Computed values

Crystal, System, Theory, Remark, "Percolation barrier for permeation through the glass, measured from the free gas [eV]", "Overall diffusion barrier along the optimal minimum-energy path (MEP) through the glass, referenced to the lowest-energy site [eV]"
amorphous ZrO2 network, "one H2 molecule, diffusion bottleneck in a single cell, its center 1.32 Å from the closest atom of the guest-free glass, closest contact d(H–O) = 1.65 Å", rev-vdW-DF2 on r2SCAN+rVV10 geometries, "not checked against measurements; a learned potential made the glass; bonds of the glass change; for the intact gas, which may also react with the glass; the gas reacts beyond the saddle; a lower path may be missing", 2.22, 2.08